Calculated properties

one-shot HSE06 on r2SCAN+rVV10 orbitals and geometries predicts that an m-Hf0.5Zr0.5O2 (001) slab in vacuum (P21/c, 2 cation layers) (hafnium and zirconium occupying alternate planes, 2 H2O added to each face of the 27 Å² cell) (remark: not checked against measurements) has a ΔE vs. bulk m-phase (P21/c) and free H2O at 0 K of 42.1 meV per cation and a bulk energy of the parent phase with respect to monoclinic P21/c bulk of 0.1 meV per cation.